Task: estimate the RPBE ΔSCF on r2SCAN+rVV10 geometries result for a surface Ta atom (bonded to 3 N, and to F and Mo of the adsorbate; 0.1 Å above the adsorbate-free surface's top heavy atom) beside reacted MoF6 (split into F4Mo (on Ta) and 2 × F (on Ta)) on bare θ-TaN(0001), ending in Ta (coverage 1.12 per nm²) (remark: its lab check passed, but had no case like this; the surface is metastable, as it has a lower form; its calibration, in a metal, may not carry over; other products may be lower).
Answer: Ta 4f7/2 core-level binding energy (CLBE, Fermi-level reference, aligned to one measured peak) 22.87 eV

Task: estimate the HSE06 ΔSCF on r2SCAN+rVV10 geometries result for a Ta atom (in C6H18N3Ta; bonded to 3 N, and to 2 O of the surface) of the adsorbed product of the step O-H* + O-Ta(NMe2)4* → (O)2Ta(NMe2)3* + HNMe2 (earlier: Ta(NMe2)5 binds at O-H and loses NMe2 as HNMe2) on amorphous SiO2 with 4.1 OH per nm² (coverage 0.69 per nm²) (remark: its lab check passed, but had no case like this; one small patch, and a learned potential made the glass; the surface is metastable, as it has a lower form; its calibration, in a metal, may not carry over; the product may have lower forms; less sure for a transition metal in a compound).
Answer: EB(Ta 4f7/2) (adsorbate-free surface E_vac = 0, calibrated to one experimental line) 30.53 eV